Calculated properties

r2SCAN predicts that HfTaMn4 (F-43m, no. 216) has a density of 11.15 g/cc, a decomposition energy ΔE_d (compound minus competing phases) of 53 meV per atom, a cohesive energy per atom of 4.63 eV/atom and a total DOS at the Fermi energy of 0.84 per eV per atom. r2SCAN predicts that LaAg2O4 (I41/a, no. 88) has a density of 7.16 g/cc and a decomposition energy ΔE_d (compound minus competing phases) of -21 meV per atom. r2SCAN+rVV10 predicts that BaZnBr4 (P-421c, no. 114) has a density of 4.42 g/cc, a decomposition energy ΔE_d (compound minus competing phases) of 18 meV per atom and a cohesive energy per atom of 3.41 eV/atom. r2SCAN+rVV10 gives SiAs2O6F2 (P-3, no. 147) a density of 3.89 g/cc and a cohesive energy per atom of 4.67 eV/atom. r2SCAN+U predicts that KV2F7 (I4/mmm, no. 139) has a density of 3.72 g/cc and a decomposition energy ΔE_d (compound minus competing phases) of 98 meV per atom. r2SCAN predicts that BaOs4As12 (Im-3, no. 204) has a density of 9.35 g/cc, a decomposition energy ΔE_d (compound minus competing phases) of 20 meV per atom, a cohesive energy per atom of 4.42 eV/atom and a total DOS at the Fermi energy of 0.65 per eV per atom. r2SCAN gives LiNdPb6 (Fm-3m) a density of 10.01 g/cc, a decomposition energy ΔE_d (compound minus competing phases) of 12 meV per atom and a total DOS at the Fermi energy of 0.43 per eV per atom. r2SCAN+U gives KFeO2 (R-3m) a density of 4.21 g/cc. As measured, BeB2 (phase not stated) has a density of 2.42 g/cm³ (pycnometry). PBE gives beryllium diboride (R-3m, no. 166) a density of 2.51 g/cc, a decomposition energy ΔE_d (compound minus competing phases) of 64 meV per atom, a cohesive energy per atom of 5.35 eV/atom and a total DOS at the Fermi energy of 0.00 per eV per atom. PBE gives NiB3P5 (Pmma, no. 51) a density of 3.59 g/cc, a decomposition energy ΔE_d (compound minus competing phases) of 70 meV per atom, a cohesive energy per atom of 4.90 eV/atom and a total DOS at the Fermi energy of 0.21 per eV per atom. PBE gives CuS6 (C2) a density of 1.62 g/cc, a decomposition energy ΔE_d (compound minus competing phases) of 78 meV per atom and a cohesive energy per atom of 3.10 eV/atom. r2SCAN+U predicts that Li2VSiO5 (C2/m) has a density of 3.00 g/cc and a decomposition energy ΔE_d (compound minus competing phases) of 61 meV per atom.